r2SCAN ΔSCF on r2SCAN+rVV10 geometries gives a Si atom (in C4H13N2Si; bonded to H and 2 N, and to O of the surface) of the adsorbed product of the step O-H* + SiH(NMe2)3 → O-SiH(NMe2)2* + HNMe2 on hydroxylated α-Al2O3(0001), with 5.1 terminal OH and 5.1 bridging OH per nm² (coverage 0.73 per nm²) (remark: not checked against measurements; the product may have lower forms) a core-level Si 2p3/2 binding-energy shift (relative to Si bonded to H and 3 N in gaseous SiH(NMe2)3) of 0.41 eV, an initial-state part of the Si 2p3/2 shift (relative to Si bonded to H and 3 N in gaseous SiH(NMe2)3) of 1.07 eV and a final-state (screening) part of the Si 2p3/2 shift (relative to Si bonded to H and 3 N in gaseous SiH(NMe2)3) of -0.66 eV.
PBEsol ΔSCF on r2SCAN+rVV10 geometries predicts that a Si atom (bonded to 3 Cl and Si) of intact adsorbed Si2Cl6 on pristine GaN (10-10) facet (coverage 1.01 per nm²) (remark: not checked against measurements; partly dissociated, with a bond stretched by over 18%; at best metastable, as a reacted form is lower) has a core-level Si 2p3/2 binding-energy shift (relative to Si bonded to 3 Cl and Si in gaseous Si2Cl6) of -1.47 eV.
r2SCAN ΔSCF on r2SCAN+rVV10 geometries predicts that a Si atom (in Cl3Si; bonded to 3 Cl, and to O of the surface) of reacted SiCl4 (split into Cl3Si (on O and Ti) and Cl (on Ti)) on bare, unpassivated (101) surface of the anatase polymorph of TiO<sub>2</sub> (coverage 0.86 per nm²) (remark: not checked against measurements; other products may be lower) has a core-level Si 2p3/2 binding-energy shift (relative to Si bonded to 4 Cl in gaseous SiCl4) of -1.36 eV, an initial-state part of the Si 2p3/2 shift (relative to Si bonded to 4 Cl in gaseous SiCl4) of -0.14 eV and a final-state (screening) part of the Si 2p3/2 shift (relative to Si bonded to 4 Cl in gaseous SiCl4) of -1.22 eV.